Sc6Sb2P in P-62m by DFT (PBEsol) => elastic constant C33 142.5 GPa, elastic constant C44 64.48 GPa, Poisson's ratio from the Hill-averaged bulk and shear moduli 0.238
RuNbO₄ in #113 by DFT (PBEsol) => elastic constant C33 398.1 GPa, elastic constant C44 109.8 GPa, Poisson's ratio from the Hill-averaged bulk and shear moduli 0.322, polycrystalline P-wave velocity 8.001 km/s, polycrystalline shear wave velocity 4.102 km/s, Debye temperature ΘD from the average sound velocity 616.3 K
Fr₃Cu₃Sb₂ in #166 by DFT (r2SCAN) => elastic constant C33 35.86 GPa, elastic constant C44 7.42 GPa, Poisson's ratio from the Hill-averaged bulk and shear moduli 0.365, polycrystalline P-wave velocity 2.005 km/s, polycrystalline shear wave velocity 0.925 km/s, Debye temperature ΘD from the average sound velocity 93.34 K
B₄P₂AsSb in #160 by DFT (PBEsol) => elastic constant C33 349.0 GPa, elastic constant C44 112.0 GPa, Poisson's ratio from the Hill-averaged bulk and shear moduli 0.158, Vickers hardness predicted by an empirical model 18.80 GPa, polycrystalline P-wave velocity 8.144 km/s, polycrystalline shear wave velocity 5.191 km/s
FeCu₂Al₄ in #139 by DFT (PBEsol) => elastic constant C33 223.3 GPa, elastic constant C44 88.22 GPa, Poisson's ratio from the Hill-averaged bulk and shear moduli 0.257
Ca2Sc2Sb2P in I4/mmm by DFT (PBEsol) => elastic constant C33 122.6 GPa, elastic constant C44 18.75 GPa, Poisson's ratio from the Hill-averaged bulk and shear moduli 0.261, polycrystalline P-wave velocity 4.974 km/s, polycrystalline shear wave velocity 2.830 km/s, Debye temperature ΘD from the average sound velocity 314.4 K
Mg₅Rh₄Pt in #123 by DFT (PBEsol) => elastic constant C33 191.3 GPa, elastic constant C44 84.84 GPa, Poisson's ratio from the Hill-averaged bulk and shear moduli 0.290, polycrystalline P-wave velocity 5.108 km/s, polycrystalline shear wave velocity 2.780 km/s, Debye temperature ΘD from the average sound velocity 376.5 K
BaPdGa in P63/mmc by rev-vdW-DF2 => elastic constant C33 53.95 GPa, elastic constant C44 10.00 GPa, Poisson's ratio from the Hill-averaged bulk and shear moduli 0.409
Ba2SrIn in P4/mmm by DFT (PBEsol) => elastic constant C33 17.23 GPa, elastic constant C44 12.61 GPa, Poisson's ratio from the Hill-averaged bulk and shear moduli 0.233
CaS₂O₆ in #146 by rVV10 => elastic constant C33 20.66 GPa, elastic constant C44 1.93 GPa, Poisson's ratio from the Hill-averaged bulk and shear moduli 0.302
MgLaPd₂Al in #129 by DFT (PBEsol) => elastic constant C33 105.0 GPa, elastic constant C44 23.74 GPa, Poisson's ratio from the Hill-averaged bulk and shear moduli 0.401, polycrystalline P-wave velocity 4.013 km/s, polycrystalline shear wave velocity 1.629 km/s, Debye temperature ΘD from the average sound velocity 201.7 K
AgCd2AlTe4 in I-42m by DFT (r2SCAN) => elastic constant C33 55.35 GPa, elastic constant C44 21.64 GPa, Poisson's ratio from the Hill-averaged bulk and shear moduli 0.340, polycrystalline P-wave velocity 3.427 km/s, polycrystalline shear wave velocity 1.688 km/s, Debye temperature ΘD from the average sound velocity 176.1 K
Hf₃P in #82 by DFT (PBEsol) => elastic constant C33 272.1 GPa, elastic constant C44 75.89 GPa, Poisson's ratio from the Hill-averaged bulk and shear moduli 0.267
ordered Zr₀.₅Ti₀.₅As in #164 by DFT (PBEsol) => elastic constant C33 216.8 GPa, elastic constant C44 122.5 GPa, Poisson's ratio from the Hill-averaged bulk and shear moduli 0.260, polycrystalline P-wave velocity 5.896 km/s, polycrystalline shear wave velocity 3.356 km/s, Debye temperature ΘD from the average sound velocity 421.3 K
ScAuIn in #194 by DFT (PBEsol) => elastic constant C33 172.0 GPa, elastic constant C44 24.64 GPa, Poisson's ratio from the Hill-averaged bulk and shear moduli 0.351, polycrystalline P-wave velocity 3.779 km/s, polycrystalline shear wave velocity 1.808 km/s, Debye temperature ΘD from the average sound velocity 224.2 K
ordered Mg₀.₅Zn₀.₅Zr₂ in #123 by DFT (PBEsol) => elastic constant C33 88.26 GPa, elastic constant C44 45.73 GPa, Poisson's ratio from the Hill-averaged bulk and shear moduli 0.363, polycrystalline P-wave velocity 4.168 km/s, polycrystalline shear wave velocity 1.932 km/s, Debye temperature ΘD from the average sound velocity 235.4 K
MgPb₃S₄ in #166 by DFT (PBEsol) => elastic constant C33 99.35 GPa, elastic constant C44 46.34 GPa, Poisson's ratio from the Hill-averaged bulk and shear moduli 0.286, polycrystalline P-wave velocity 3.951 km/s, polycrystalline shear wave velocity 2.165 km/s, Debye temperature ΘD from the average sound velocity 250.4 K
LaYMg₂Cd₄ in #123 by DFT (PBEsol) => elastic constant C33 79.42 GPa, elastic constant C44 38.95 GPa, highest Gamma-point phonon wavenumber of the calculated cell 198.5 1/cm, formation energy referenced to the P4/mmm phases of LaYCd₆ and LaYMg₆ -95.73 meV atom⁻¹, Poisson's ratio from the Hill-averaged bulk and shear moduli 0.295, polycrystalline P-wave velocity 3.837 km/s
LaYSc₆ in #187 by hybrid DFT (HSE06) => elastic constant C33 92.52 GPa, elastic constant C44 20.73 GPa, Poisson's ratio from the Hill-averaged bulk and shear moduli 0.301
Sc₂LiAl₂ in #127 by DFT (PBEsol) => elastic constant C33 103.8 GPa, elastic constant C44 65.01 GPa, highest Gamma-point phonon wavenumber of the calculated cell 438.8 1/cm, Poisson's ratio from the Hill-averaged bulk and shear moduli 0.267, polycrystalline P-wave velocity 6.446 km/s, polycrystalline shear wave velocity 3.636 km/s
LaAg2Sn in P63/mmc by DFT (PBEsol) => elastic constant C33 102.8 GPa, elastic constant C44 21.22 GPa, Poisson's ratio from the Hill-averaged bulk and shear moduli 0.385, polycrystalline P-wave velocity 3.526 km/s, polycrystalline shear wave velocity 1.524 km/s, Debye temperature ΘD from the average sound velocity 179.7 K
HfPt2O6 in P-31m by DFT (PBEsol) => elastic constant C33 215.6 GPa, elastic constant C44 138.2 GPa, Poisson's ratio from the Hill-averaged bulk and shear moduli 0.316, polycrystalline P-wave velocity 5.675 km/s, polycrystalline shear wave velocity 2.944 km/s, Debye temperature ΘD from the average sound velocity 437.6 K
Ca₂RuZn₆ in #164 by DFT (PBEsol) => elastic constant C33 107.0 GPa, elastic constant C44 34.24 GPa, Poisson's ratio from the Hill-averaged bulk and shear moduli 0.324, polycrystalline P-wave velocity 4.284 km/s, polycrystalline shear wave velocity 2.186 km/s, Debye temperature ΘD from the average sound velocity 280.8 K
Pt₂AuSn₄ in #166 by DFT (PBEsol) => elastic constant C33 205.7 GPa, elastic constant C44 25.15 GPa, Poisson's ratio from the Hill-averaged bulk and shear moduli 0.378, polycrystalline P-wave velocity 3.566 km/s, polycrystalline shear wave velocity 1.580 km/s, Debye temperature ΘD from the average sound velocity 190.2 K
Re₃CdGe₂ in #191 by DFT (r2SCAN) => elastic constant C33 325.7 GPa, elastic constant C44 60.80 GPa, Poisson's ratio from the Hill-averaged bulk and shear moduli 0.308, polycrystalline P-wave velocity 4.971 km/s, polycrystalline shear wave velocity 2.616 km/s, Debye temperature ΘD from the average sound velocity 333.1 K
SrCuAs in #187 by DFT (r2SCAN) => elastic constant C33 107.5 GPa, elastic constant C44 32.59 GPa, Poisson's ratio from the Hill-averaged bulk and shear moduli 0.225, polycrystalline P-wave velocity 4.669 km/s, polycrystalline shear wave velocity 2.780 km/s, Debye temperature ΘD from the average sound velocity 324.8 K
Zr2Nb2CN in P4mm by DFT (PBEsol) => elastic constant C33 301.5 GPa, elastic constant C44 63.41 GPa, Poisson's ratio from the Hill-averaged bulk and shear moduli 0.308
Sc₅Al₃ in #123 by DFT (PBEsol) => elastic constant C33 97.71 GPa, elastic constant C44 79.79 GPa, Poisson's ratio from the Hill-averaged bulk and shear moduli 0.237, polycrystalline P-wave velocity 6.587 km/s, polycrystalline shear wave velocity 3.865 km/s, Debye temperature ΘD from the average sound velocity 468.6 K
Ta2Ru3IrAl2 in P4mm by DFT (PBEsol) => elastic constant C33 315.9 GPa, elastic constant C44 122.9 GPa, Poisson's ratio from the Hill-averaged bulk and shear moduli 0.345, polycrystalline P-wave velocity 5.263 km/s, polycrystalline shear wave velocity 2.559 km/s, Debye temperature ΘD from the average sound velocity 351.8 K
Ti6BP2 in P-62m by DFT (PBEsol) => elastic constant C33 282.5 GPa, elastic constant C44 130.7 GPa, Poisson's ratio from the Hill-averaged bulk and shear moduli 0.222, polycrystalline P-wave velocity 8.270 km/s, polycrystalline shear wave velocity 4.943 km/s, Debye temperature ΘD from the average sound velocity 682.0 K
Na₂ThF₆ in #162 by DFT (PBEsol) => elastic constant C33 59.72 GPa, elastic constant C44 33.32 GPa, Poisson's ratio from the Hill-averaged bulk and shear moduli 0.297, polycrystalline P-wave velocity 3.736 km/s, polycrystalline shear wave velocity 2.006 km/s, Debye temperature ΘD from the average sound velocity 266.1 K
Y6NiSi2 in P-62m by DFT (PBEsol) => elastic constant C33 90.95 GPa, elastic constant C44 43.56 GPa, Poisson's ratio from the Hill-averaged bulk and shear moduli 0.317, polycrystalline P-wave velocity 4.560 km/s, polycrystalline shear wave velocity 2.359 km/s, Debye temperature ΘD from the average sound velocity 274.0 K